NpAmO3 in Pnma, 237Np Mössbauer spectrum | r2SCAN | isomer shift (IS) at the Np site relative to NpAl2: -2 mm/s
Np3YNa4Se8 in No. 166, 237Np Mössbauer spectrum | r2SCAN+rVV10 | isomer shift (IS) at the Np site relative to NpAl2: 23 mm/s
Rb3NaNp2Te6 in C2/m, 237Np Mössbauer spectrum | r2SCAN+rVV10 | isomer shift (IS) at the Np site relative to NpAl2: 4 mm/s
TaNpBa2O6 in No. 12, 237Np Mössbauer spectrum | r2SCAN | isomer shift (IS) at the Np site relative to NpAl2: 22 mm/s
In3NpCl6 in P21/c, 237Np Mössbauer spectrum | r2SCAN | isomer shift (IS) at the Np site relative to NpAl2: 30 mm/s
NpLiKBr5 in No. 15, 237Np Mössbauer spectrum | r2SCAN | isomer shift (IS) at the Np site relative to NpAl2: 29 mm/s
NpAs2 in No. 129, 237Np Mössbauer spectrum | r2SCAN | isomer shift (IS) at the Np site relative to NpAl2: 4 mm/s
NpIn3Cl7 in No. 8, 237Np Mössbauer spectrum | r2SCAN | isomer shift (IS) at the Np site relative to NpAl2: 0.00 mm/s